First-principles data

r2SCAN run on YNiIn in C2/m finished: mean distance from the Ni site to its 9 nearest neighbours = 2.726 Å